Computed values

Au2 S1 Se3 Si1 Sr1 (P1, no. 1) / AM05 / volume per atom: 25 Å^3/atom
HfZr2SiC4 (P3m1), +0.75% biaxial strain in the (11-20) plane / DFT (LDA) / volume per atom: 14 Å^3/atom
Hg1 Pb2 S4 Zn1 (P3m1, no. 156) / hybrid DFT (HSE06) / volume per atom: 28 Å^3/atom
cobalt mononitride (CoN) (F-43m, no. 216), -1.5% uniaxial strain along [110] / PET-OMAD-S (machine-learned potential) / volume per atom: 9 Å^3/atom